| crystal | case | method | remark | top filled electronic level, measured from the vacuum level on the side where the atom sits [eV] | bottom empty electronic level, measured from the vacuum level on the side where the atom sits [eV] |
|---|---|---|---|---|---|
| one Ga atom on free-standing monolayer 1H-WSe2 with O in place of one Se of the upper face | where it lands from above, in a periodic sheet of 81 atoms | HSE06+rVV10 on r²SCAN+rVV10 geometries | the spin state depends on the k-mesh | -3.71 | -3.43 |
| one Nb atom on free-standing monolayer 1H-MoSe2 with O in place of one Se of the upper face | where it lands from above, in a periodic sheet of 81 atoms | r²SCAN+rVV10 | - | -4.35 | -3.94 |
| one Nb atom on free-standing monolayer 1H-WSe2 with O in place of one Se of the upper face | where it lands from above, in a periodic sheet of 81 atoms | HSE06+rVV10 on r²SCAN+rVV10 geometries | - | -4.13 | -3.44 |